Within DFT-PBEsol, titanium aluminum nitride (TiAl3N4) in I4/mmm is found to have an electronic density of states near the Fermi level (within about 0.2 eV) of 0.278 states/eV per atom. A neutral Al vacancy (site 2 of 2) in GaAl3Sb4 in I-42m (32-atom cell, from the pure elements) was studied in DFT (LDA) (remark: doubtful: it includes the strain energy of another functional's geometry), where its ΔEf equals 2.40 eV. Within GAM, a slab cut parallel to the (11-20) plane of barium palladium germanide (Ba2PdGe) (about 9 Å thick (on the ordered crystal's own axes), with Ni for the outermost Pd) is found to have a WF of 2.60 eV. Within HISS, a neutral Ga-on-Y antisite in Y2AgCu4Ga3 in P-4m2 (30-atom cell) is found to have an electronic density of states near the Fermi level (within about 0.4 eV) of 0.380 states/eV per atom. Within DFT-r2SCAN, lanthanum bismuth oxide (La3BiO) in R-3m is found to have an electronic density of states near the Fermi level (within about 0.4 eV) of 1.036 states/eV per atom. Within MS0, Se-site Ge in chalcopyrite silver aluminium diselenide (1 in 16) is found to have a calculated E_LUMO − E_HOMO of 0.621 eV. Within DFT-PBEsol, neutral antisite Zn on the Si sublattice (site 3 of 3) in calcium platinum zinc silicide (Ca2Pt3ZnSi4) in P-4m2 (40-atom cell) is found to have an electronic density of states near the Fermi level (within about 0.4 eV) of 0.384 states/eV per atom. Within DFT (LDA), the (110) surface of CaLaNiCu in Amm2 (5.7 Å film) (remark: doubtful: it includes the strain energy of another functional's geometry) is found to have a surface energy of 0.78 J m⁻². Within vdW-DF2, a cubic stannous telluride(11-20) slab (4.4 Å film) is found to have a CBM depth below vacuum of 4.10 eV. Measurements on SnTe (cubic, Fm-3m) find an electron affinity of 4.5 eV (298 K). Within DFT-HSE06, Hg substituting for Zn (site 2 of 3) in Sr2Zn4In3Ge in C222 (1 in 12) is found to have an electronic density of states near the Fermi level (within about 0.4 eV) of 0.317 states/eV per atom. Within PBEsol+DMFT, a neutral Sr vacancy (site 2 of 2) in strontium iron copper oxide (Sr3FeCu2O9) in P-3 (45-atom cell) is found to have a max. long-lived d moment (PM state) of 2.850 μ_B and a maximum instantaneous local moment of a d shell of 3.138 μ_B. TiTaW2 in Imm2 was studied in PET-OMat-S (machine-learned potential) (remark: without LO-TO splitting), where its maximum zone-center phonon frequency (no LO-TO splitting) equals 243 cm^-1. S-site P in ordered Mg0.5Cd0.5S0.5Se0.5 in Pmc21 (1 in 8) was studied in DFT-r2SCAN, where its lattice parameter along the a axis equals 4.227 Å, its b lattice parameter equals 7.149 Å, its unit-cell parameter c equals 6.835 Å, its ⟨d⟩ from the doped site to its 4 NNs equals 2.550 Å and its volumetric strain based on volume per atom equals 0.434 %. In2B2PAs3 in Cm was studied in B3LYP, where its calculated largest gap near EF equals 0.992 eV and its calculated E_LUMO − E_HOMO equals 0.992 eV. Within PBEsol+SOC, the (100) facet of praseodymium iridium germanide (PrIr2Ge2) in P4/nmm (4.2 Å film) is found to have a largest on-site spin moment of 1.761 μ_B and a highest atom-resolved orbital moment mL in absolute value of 1.390 μ_B. A sheet of MgPSe3 was studied in SCAN+rVV10, where its CBM depth below vacuum equals 3.73 eV. The (110) surface of In8Sn3 in C2/m (4.3 Å film) was studied in DFT-r2SCAN, where its surface energy equals 0.41 J m⁻². Within PET-OMat-S (machine-learned potential), GeSb3 in R-3m is found to have a formation energy of 0.09 eV/atom. A neutral Ag vacancy (5-fold site) in intermetallic LaAg2Al2 in P4/nmm (40-atom cell, from the pure elements) was studied in AM05 (remark: doubtful: it includes the strain energy of another functional's geometry), where its ΔEf equals 1.32 eV. Within TPSS, Ga3In3P5As in Pm is found to have a calculated largest gap near EF of 0.549 eV and a calculated E_LUMO − E_HOMO of 0.549 eV. A (010) film of LaCo2Zn5 (about 7 Å thick (on the ordered crystal's own axes), with Cd for the outermost Zn) was studied in TM, where its WF equals 3.88 eV. Vanadium-site Ti (site 1 of 3) in vanadium gallium oxide (V3GaO8) in Cm (11.1% Ti) was studied in DFT-r2SCAN, where its lattice parameter along the a axis equals 12.04 Å, its b lattice parameter equals 3.658 Å, its unit-cell parameter c equals 6.465 Å, its ⟨d⟩ from the doped site to its 4 NNs equals 1.877 Å and its volumetric strain based on volume per atom equals 1.012 %. Within DFT-PBEsol, a neutral Si vacancy in Hf4SiN2 in Cmcm (42-atom cell, from the pure elements) is found to have a ΔEf of 2.25 eV. Within r2SCAN+D4, a neutral Sr vacancy (next to 4 Ga and 12 Zn) in intermetallic Sr3Zn8Ga3 in P-1 (28-atom cell) is found to have an electronic density of states near the Fermi level (within about 0.4 eV) of 0.343 states/eV per atom. Within DFT-r2SCAN, the (10-10) surface of PdPtSb2 in P-3m1 (10.7 Å film) is found to have a calculated band gap of 0.00 eV. Within MACE-MPA-0+D3(BJ) (machine-learned potential), a neutral I vacancy (next to 1 Bi, 8 I, 4 O and 4 Y) in YBiO2I2 in P4mm (24-atom cell, from the pure elements) is found to have a ΔEf of 3.02 eV. Within rev-vdW-DF2, Sr2Pb4O4BrCl3 in P1 is found to have a cell volume per atom of 24.7 A^3/atom. Within HISS, the (010) facet of palladium selenide (Pd5Se) in C2/m (8.7 Å film) is found to have an electronic density of states near the Fermi level (within about 0.2 eV) of 0.471 states/eV per atom. The (001) facet of scandium digermanide (ScGe2) in Cmcm (5.7 Å film) was studied in r2SCAN+SOC (remark: doubtful: it includes the strain energy of another functional's geometry), where its surface energy equals 1.30 J m⁻². Within DFT-PBEsol, potassium bismuth niobium oxide (KBi2NbO6) in C2/c is found to have a lattice parameter along the a axis of 10.78 Å, a b lattice parameter of 10.02 Å and a unit-cell parameter c of 6.254 Å. Within PET-OMat-S (machine-learned potential), the (010) facet of magnesium scandium selenide (MgSc5Se6) in C2/m (11.5 Å film) is found to have a surface energy of 0.72 J m⁻². Within DFT-HSE06, a nanosheet of copper metagermanate (CuGeO3) is found to have a calculated largest gap near EF of 3.557 eV, a calculated E_LUMO − E_HOMO of 3.557 eV and a largest on-site spin moment of 0.758 μ_B.